| crystal | symmetry | system | method | remark | result |
|---|---|---|---|---|---|
| beta-Si3N4 | P63/m | Ti on Si's site next to a vacancy of N, charge -3, spin 1, on the N site with 3 Si at a mean 1.74 Å, about Cs symmetry, nucleus: N with 3 Si at 1.71 to 1.83 Å, 3.76 Å from the atom with the most spin, mean of 2 alike | HSE06 | the ground state is unsure | a_iso(¹⁴N) 5.42 MHz; dipolar hyperfine coupling T of ¹⁴N (A∥ = A_iso + 2T) 0.34 MHz; ¹⁴N NQCC -2.28 MHz; ηQ 0.16; Voronoi spin population of the atom 0.019 electrons; integrated s spin density inside the atomic PAW sphere 0.003 electrons |
| GaN (gallium mononitride) | - | V_Ga, charge -1, spin 1, about Cs symmetry, nucleus: N with 3 Ga at 1.86 to 1.87 Å, 3.48 Å from the atom with the most spin, mean of 2 alike | r2SCAN on HSE06 geometries | in a test radical the isotropic part was over 25% off the all-electron value | a_iso(¹⁴N) 5.74 MHz; dipolar hyperfine coupling T of ¹⁴N (A∥ = A_iso + 2T) 2.50 MHz |